{"compound": "Ti6Co7Al16", "space_group": "Fm-3m", "system": "Cu replacing Co (Cu_Co) (site 1 of 2), on 1 of 7 sublattice sites", "method": "DFT-r2SCAN", "density of electronic states g(E) within roughly 0.4 eV on either side of the Fermi level [states/eV per atom]": 0.602}
{"compound": "Ni3In", "space_group": "P63/mmc", "method": "AM05", "density of electronic states g(E) within roughly 0.4 eV on either side of the Fermi level [states/eV per atom]": 1.193, "spin polarisation in the vicinity of the Fermi level [%]": -20.71, "largest on-site spin moment [μ_B]": 0.185}
{"compound": "L12 TaRh3", "space_group": "Pm-3m", "system": "Mg substituting for Ta, 1 in 8", "method": "v2-sregTM", "density of electronic states g(E) within roughly 0.4 eV on either side of the Fermi level [states/eV per atom]": 0.661}
{"compound": "SnSi5", "space_group": "Cmc2_1", "system": "Ga replacing Si (Ga_Si) (site 2 of 5), on 1 of 30 sublattice sites", "method": "r2SCAN+SOC", "density of electronic states g(E) within roughly 0.4 eV on either side of the Fermi level [states/eV per atom]": 0.073}
{"compound": "TaRh2Ni", "space_group": "P4/mmm", "system": "neutral Rh-on-Ta antisite, 32-atom cell", "method": "DFT-r2SCAN", "density of electronic states g(E) within roughly 0.4 eV on either side of the Fermi level [states/eV per atom]": 0.609, "spin polarisation in the vicinity of the Fermi level [%]": -35.79, "total spin moment m_s of the cell [μ_B]": 8.979, "largest on-site spin moment [μ_B]": 1.303}
{"compound": "Ti4O5", "space_group": "I4/m", "system": "Cd replacing Ti (Cd_Ti), doped with 25% cadmium", "method": "DFT (LDA)", "density of electronic states g(E) within roughly 0.4 eV on either side of the Fermi level [states/eV per atom]": 0.449}
{"compound": "Hf2ZrNbS8", "space_group": "P3m1", "method": "HSE12s", "density of electronic states g(E) within roughly 0.4 eV on either side of the Fermi level [states/eV per atom]": 0.176}
{"compound": "Ba2TiFeO6", "space_group": "Fm-3m", "system": "Zr replacing Ti (Zr_Ti), on 1 of 4 sublattice sites", "method": "GAM", "density of electronic states g(E) within roughly 0.4 eV on either side of the Fermi level [states/eV per atom]": 0.242, "spin polarisation in the vicinity of the Fermi level [%]": 48.15, "total spin moment m_s of the cell [μ_B]": 16, "largest on-site spin moment [μ_B]": 3.683}
{"compound": "Ba2AgGa4Ge3", "space_group": "P-4m2", "method": "DFT (LDA)", "density of electronic states g(E) within roughly 0.4 eV on either side of the Fermi level [states/eV per atom]": 0.359}
{"compound": "TaRh", "space_group": "P2_1/m", "method": "DFT-r2SCAN", "density of electronic states g(E) within roughly 0.4 eV on either side of the Fermi level [states/eV per atom]": 0.668}
{"compound": "NbMoCr2N2", "space_group": "P4mm", "method": "LAK", "density of electronic states g(E) within roughly 0.4 eV on either side of the Fermi level [states/eV per atom]": 0.407}
{"compound": "Ni5AuCu2In4", "space_group": "P3m1", "method": "DFT-r2SCAN", "density of electronic states g(E) within roughly 0.4 eV on either side of the Fermi level [states/eV per atom]": 0.498}